Calculated properties

Within r2SCAN, Mo Σ5 (001) twist GB (bcc) with Ag (one solute atom per 0.99 nm²) (remark: not checked against measurements) is found to have a free surface segregation energy E_seg (bulk Mo substitutional reference, most stable site on either fracture surface, exothermic negative) of -2.56 eV.
Within r2SCAN, Ta at the Mo(001)/TiN(001) coincidence interface (one solute atom per 0.79 nm², matched at 8:9 surface cells, rotated by 45°, TiN strained by -0.7% and -0.7%) (remark: not checked against measurements; an idealized interface, with no sites tried inside the TiN) is found to have a ΔE_seg (free surface) for a solute moving from a bulk Mo substitutional site onto the Mo fracture surface, negative if bound of -0.10 eV.